- MnCd3O4 (space group Pmn2_1, orthorhombic): r²SCAN+U, harmonic average phonon frequency of O (r2SCAN+U) 386 1/cm